First-principles data

DFT-r2SCAN run on Pt₄Sb₅As₃ (R3) finished: crystallographic density Dx = 10.58 g cm⁻³, ΔE vs. competing phases = 32 meV/atom, E_coh = 4.19 eV per atom, D(EF) = 0.019 per eV per atom
DFT-r2SCAN run on Ba2Rh2Ir2B (Imm2) finished: crystallographic density Dx = 10.30 g cm⁻³, E_coh = 5.38 eV per atom, D(EF) = 0.43 per eV per atom
r2SCAN+rVV10 run on BaMgO₂ (P3₁21) finished: crystallographic density Dx = 4.79 g cm⁻³, ΔE vs. competing phases = 68 meV/atom, E_coh = 5.30 eV per atom
DFT-r2SCAN run on MgV₄O₅ (C2/m) finished: crystallographic density Dx = 5.27 g cm⁻³, ΔE vs. competing phases = 32 meV/atom, E_coh = 5.82 eV per atom
r2SCAN+rVV10 run on CsSiIO₆ (P312) finished: crystallographic density Dx = 4.53 g cm⁻³, ΔE vs. competing phases = 87 meV/atom, E_coh = 4.23 eV per atom
DFT-PBE run on Cs₈Tl₃In₃ (R3) finished: crystallographic density Dx = 3.28 g cm⁻³, ΔE vs. competing phases = 57 meV/atom, E_coh = 1.40 eV per atom, D(EF) = 1.13 per eV per atom
DFT-r2SCAN run on ScPdZn (Cmcm) finished: crystallographic density Dx = 7.03 g cm⁻³, ΔE vs. competing phases = -48 meV/atom, E_coh = 3.94 eV per atom, D(EF) = 0.53 per eV per atom
r2SCAN+rVV10 run on RbCdZnSb2 (Cmme) finished: crystallographic density Dx = 5.56 g cm⁻³, E_coh = 2.20 eV per atom, D(EF) = 0.25 per eV per atom
DFT (LDA) run on TiCrAs (P-62m) finished: crystallographic density Dx = 7.30 g cm⁻³, D(EF) = 0.55 per eV per atom
DFT-PBEsol run on Chevrel-phase LiMo₆Se₈ (R-3) finished: crystallographic density Dx = 6.85 g cm⁻³, D(EF) = 0.57 per eV per atom
DFT-r2SCAN run on Ba₂SrFe₂O₆ (I4/mmm) finished: crystallographic density Dx = 5.82 g cm⁻³, E_coh = 5.41 eV per atom
DFT-r2SCAN run on K₃LaSb₂ (P2₁/m) finished: crystallographic density Dx = 3.52 g cm⁻³, ΔE vs. competing phases = 67 meV/atom, E_coh = 2.75 eV per atom
DFT-r2SCAN run on Na₂RuTaO₆ (P2₁/m) finished: crystallographic density Dx = 6.26 g cm⁻³, ΔE vs. competing phases = 18 meV/atom, E_coh = 5.48 eV per atom
DFT-r2SCAN run on NaMnTe₂ (I2₁2₁2₁) finished: crystallographic density Dx = 4.35 g cm⁻³, ΔE vs. competing phases = 134 meV/atom, E_coh = 2.83 eV per atom [experimental value: NaMnTe2 (P3m1): density 4.068 g/cm³ (single crystal, X-ray density, single-crystal X-ray diffraction)]
DFT-PBE run on FeNi3BeSi3 (R3) finished: crystallographic density Dx = 6.30 g cm⁻³, E_coh = 5.11 eV per atom, D(EF) = 0.18 per eV per atom
r2SCAN+rVV10 run on CuHgI3 (C2221) finished: crystallographic density Dx = 6.23 g cm⁻³, E_coh = 2.12 eV per atom